First-principles data

We ran r2SCAN+rVV10 on Ge-site Ga (GaGe) in Cu$_2$CdGeSe$_2$Te$_2$ (space group C2) (sublattice concentration 1/4) and found that its substitutional energy is -0.83 eV.
We ran HISS on a slab cut parallel to the (110) plane of Sr$_2$V$_2$O$_7$ (~12 Å thick, indexed on the ordered crystal's axes) and found that its ionisation energy is 7.90 eV.
We ran DFT (r2SCAN) on a slab cut parallel to the (001) plane of CsLiPbSe$_2$ (film thickness ~10 Å, plane indexed on the ordered lattice, Tl replacing the outermost Cs atoms) and found that its calculated direct band gap is 1.569 eV.
When a neutral Rh-on-La antisite defect (RhLa) in La$_4$Rh$_3$ (space group I-43d) (La-rich environment, 28 atoms per supercell) is calculated with r2SCAN+D3(BJ)-ATM, the formation energy E$_f$ is 3.48 eV.
When the (010) surface of YbPtGe (space group Pnma) (6.5 Å film) is calculated with r2SCAN+D3(BJ)-ATM, the N(E) within ~0.2 eV of E$_F$ is 2.075 states/eV per atom.
We ran GW (G0W0 from r2SCAN) on a (1 0 0)-oriented surface of SrO$_2$ (space group Cmcm) (7.7 Å thick layer) (remark: doubtful) and found that its calculated band gap E$_g$ is 5.40 eV.
We ran SevenNet-0 (machine-learned potential) on a (1 0 0)-oriented surface of Ba$_2$Y$_2$Ge$_2$O (space group I4/mmm) (4.6 Å thick layer) and found that its surface energy is 0.54 J/m^2.
When Ge-site Cr (CrGe) in Zr$_3$GeO$_8$ (space group I-42m) (sublattice concentration 1/4) is calculated with r2SCAN+rVV10, the substitutional energy is -0.20 eV.